{"formula": "trigonal PtCu2Al", "sg": "P-3m1", "xc": "GGA-PBEsol", "E_f [eV per atom]": -0.2}